ωB97M-V/SMD//B3LYP-D4 with no outer waters gives [Pd(C₂H₄NO₂)(OH)(H₂O)] in aqueous solution (square planar, singlet, ligand bound by 1 amine N and 1 carboxyl O; ligand, in any protonation state: glycinate) a Wiberg bond order from Pd to the ligand's amine N of 0.44, a Wiberg bond order from Pd to the ligand's carboxyl O of 0.31, a Wiberg bond order from Pd to hydroxide of 0.48 and a Wiberg bond order from Pd to water of 0.23.